Calculated properties

1. PbSn2GeSi8 (Cm): PBEsol formation energy referenced to the Cm phases of Sn3GeSi8 and Pb3GeSi8 0.591 meV per atom